Calculated properties

crystal  symmetry  system  theory  remark  formation energy per atom [eV atom⁻¹]
AlB7N8  Imm2  -  vdW-DF  doubtful: it includes the strain energy of another functional's geometry  -1.23
CoNiRh$_4$S$_8$  F$\bar{4}$3m  -  r²SCAN  doubtful: it includes the strain energy of another functional's geometry  -0.59
ordered TiS$_{1.5}$Se$_{0.5}$  -  2D sheet  GGA-PBEsol  -  -1.28
KMo$_2$AgC$_2$  P$\bar{6}$m2  -  revTPSS  doubtful: it includes the strain energy of another functional's geometry  0.53
LiAlTaP$_3$  Ama2  -  PET-MAD-S 1.6 (machine-learned potential)  -  -0.44
ZrWO$_5$  I4mm  -  r2SCAN+rVV10  -  -2.73
ZrZn$_2$Ga  P4/mmm  -  rSCAN  doubtful: it includes the strain energy of another functional's geometry  -0.47
BaSrHf2O6  Amm2  -  WC  doubtful: it includes the strain energy of another functional's geometry  -3.57
LaReZn$_2$  P4/mmm  -  GGA-PBEsol  -  0.22
InBiS$_2$  P$\bar{6}$m2  -  r²SCAN  -  -0.17
RuCrCN  P6$_3$mc  -  MACE-MPA-0 (machine-learned potential)  -  0.03
PbPt$_3$S$_4$  Pmmm  -  PET-OMat-S (machine-learned potential)  -  -0.32